DFT results

adsorbate-free Cu (111) facet, surface Cu atom (bonded to 9 Cu, and to Co of the adsorbate; level with the adsorbate-free surface's top heavy atom; one of 3 alike) beside the adsorbed product of the step Co(C5H5)(CO)* → Co(C5H5)* + CO* (earlier: CoCp(CO)2 dissociates at its bond to CO), coverage 1.14 per nm² by r2SCAN+rVV10 (remark: may be in another magnetic state; the product may have lower forms) -> shortest Cu–Cu bond length 2.46 Å, maximum bond distance r_max(Cu–Cu) 2.60 Å, substrate–adsorbate bond distance d(Cu–Co) 2.35 Å